DFT results

Q: What does MACE-MPA-0 (machine-learned potential) give for the B1 lead sulfide (001) surface (film thickness 8.9 Å)?
A: The surface energy per unit area is 0.25 J/m².

Task: estimate the PBE result for the (010) face of orthorhombic CoTe$_{2}$ (cobalt ditelluride) in Pnnm, No. 58 (film thickness 18.6 Å) (remark: doubtful: it includes the strain energy of another functional's geometry).
Answer: surface energy per unit area 0.21 J/m²

Q: What does LDA give for the tetragonal ordered Zr$_{0.5}$Ti$_{0.5}$S (110) surface in P4mm, No. 99 (film thickness 4.9 Å) (remark: doubtful: it includes the strain energy of another functional's geometry)?
A: The surface energy per unit area is 0.78 J/m².

Q: What does r2SCAN give for the orthorhombic P$_{2}$TaV (010) surface in Imm2, No. 44 (film thickness 4.9 Å) (remark: doubtful: it includes the strain energy of another functional's geometry)?
A: The surface energy per unit area is 2.85 J/m².

Q: What does rigid-ion Morse (force field) give for the (110) surface of SnGeO4 in I41md (7.0 Å film)?
A: The surface energy per unit area is 1.96 J/m².

Q: What does PET-OMat-S (machine-learned potential) give for the tetragonal CeGeNi$_{2}$Si (100) surface in I4mm, No. 107 (film thickness 4.1 Å)?
A: The surface energy per unit area is 1.28 J/m².

Q: What does PBE give for the rhombohedral AlGaMgO$_{4}$ (11$\bar{2}$0) surface in R3m, No. 160 (film thickness 6.3 Å)?
A: The surface energy per unit area is 0.70 J/m².

Task: estimate the r2SCAN result for the tetragonal CoHfNiSi$_{2}$ (100) surface in I$\bar{4}$m2, No. 119 (film thickness 3.7 Å) (remark: doubtful: the cells may differ in a second way, such as a distortion that only some of them made, so their differences needn't come from the stated change).
Answer: surface energy per unit area 2.29 J/m²

Task: estimate the non-SCC DFTB (tight binding) result for the beta-silicon nitride (0001) surface in P6$_{3}$/m, No. 176 (film thickness 7.3 Å).
Answer: surface energy per unit area 1.63 J/m²
In the lab, Si3N4 (phase not stated) shows a mean surface energy of 1.8 J/m² (clean powder).

Task: estimate the rVV10 result for the NiAs-type vanadium phosphide (10$\bar{1}$0) surface in P6$_{3}$/mmc, No. 194 (film thickness 10.7 Å) (remark: doubtful: it includes the strain energy of another functional's geometry).
Answer: surface energy per unit area 1.75 J/m²

Task: estimate the WC result for the orthorhombic MoTaW (010) surface in Amm2, No. 38 (film thickness 4.5 Å) (remark: doubtful: it includes the strain energy of another functional's geometry).
Answer: surface energy per unit area 3.29 J/m²

Task: estimate the PBE result for the orthorhombic IrO$_{4}$W (010) surface in Cmmm, No. 65 (film thickness 13.5 Å).
Answer: surface energy per unit area 0.79 J/m²